We ran PET-OMat-S (machine-learned potential) on the (100) surface of SrFeCoSi2 (I-4m2) (5.9 Å film) and found that its surface energy is 1.48 J/m2.